[DFT (r2SCAN)] rhombohedral BaTiO3 (space group R3m), Ru on Ti's site: Bader charge of the Ru atom (defect charge +4) = 2.43 e, Bader charge of the Ru atom (defect charge +3) = 2.33 e, Bader charge of the Ru atom (defect charge +2) = 2.21 e, Bader charge of the Ru atom (defect charge +1) = 2.08 e, Bader charge of the Ru atom (defect charge 0) = 1.84 e, Bader charge of the Ru atom (defect charge -1) = 1.59 e